DFT results

| formula | method | result |
|---|---|---|
| WB2(0001) [P6_3/mmc]/MoO2(010) [P2_1/c] junction | r2SCAN+rVV10 | work of separation 3.43 J/m²; shortest distance across 1.96 Å; contact potential -1.23 eV |
| I4/mcm Nb5Si3(110) on Fm-3m ScSe(100) | r2SCAN+rVV10 | work of separation 2.06 J/m²; shortest distance across 2.55 Å; contact potential 0.99 eV |
| Hf(0001) [P6_3/mmc]/K(110) [Im-3m] junction | r2SCAN+rVV10 | work of separation 1.03 J/m²; shortest distance across 3.46 Å; contact potential 2.25 eV |
| Bi12GeO20(110) [I23]/AlInP2(112) [P-4m2] [zincblende (110)] junction | r2SCAN+rVV10 | work of separation 0.94 J/m²; shortest distance across 1.74 Å; interface dipole -0.69 eV |